* Pd2HfMg in Fm-3m, +1% isotropic strain within the (111) plane: PBEsol+DMFT largest persistent d-electron local moment in the paramagnet 0.013 Bohr magnetons, maximum instantaneous local moment of a d shell 0.716 Bohr magnetons, quasiparticle mass enhancement factor m*/m_b 1.008
* Co2InGe2 in P-3m1: PBEsol+DMFT largest persistent d-electron local moment in the paramagnet 0.112 Bohr magnetons, maximum instantaneous local moment of a d shell 1.358 Bohr magnetons, quasiparticle mass enhancement factor m*/m_b 1.356